Computed values

Formula; Space group; Functional; Result
BaLa2Ag; P4mm, #99; r2SCAN meta-GGA; "mean atoms-in-molecules (AIM) basin volume for Ba 35.8 Å^3; mean atoms-in-molecules (AIM) basin volume for La 40.1 Å^3; mean atoms-in-molecules (AIM) basin volume for Ag 35.2 Å^3"
Cu12GaGe3; P4/mmm; r2SCAN meta-GGA; "mean atoms-in-molecules (AIM) basin volume for Cu 11.6 Å^3; mean atoms-in-molecules (AIM) basin volume for Ga 12.9 Å^3; mean atoms-in-molecules (AIM) basin volume for Ge 14.8 Å^3"